- layered hexagonal MgMoN2, +2.4% equibiaxial strain in (11-20): SCAN energy relative to the unstrained cell 19.58 meV/atom, mean in-plane stress, positive in tension 13.17 GPa
- BeHg3S4 [I-42m], +1% equibiaxial strain in (001): r²SCAN+D3(BJ)-ATM energy relative to the unstrained cell 0.875 meV/atom, mean in-plane stress, positive in tension 0.628 GPa
- Hf2Ge [I4/mcm], +3% strain applied along the [100] axis: rev-vdW-DF2 energy relative to the unstrained cell 11.03 meV/atom, uniaxial stress, positive in tension 6.099 GPa
- Pd3Au [I4/mmm], -1.5% biaxial strain in the (100) plane: PET-OMat-S (machine-learned potential) energy relative to the unstrained cell 2.108 meV/atom, mean in-plane stress, positive in tension -1.530 GPa
- TeO3 [R-3c], -4.5% equibiaxial strain in (11-20): MACE-MPA-0 (machine-learned potential) energy relative to the unstrained cell 48.49 meV/atom, mean in-plane stress, positive in tension -15.18 GPa
- calcite-type MgCO3, -3% strain applied along the [1-100] axis: r²SCAN energy relative to the unstrained cell 6.466 meV/atom, uniaxial stress, positive in tension -7.195 GPa
- wolframite InTaO4 [P2/c], +6.75% [100]/[010] shear strain: MS0 energy relative to the unstrained cell 11.94 meV/atom, shear stress 4.752 GPa
- Ca3SiO [Imma], under biaxial strain of +2% in the (001) plane, other dimensions fixed: r²SCAN+D3(BJ) energy relative to the unstrained cell 8.242 meV/atom, mean in-plane stress, positive in tension 3.098 GPa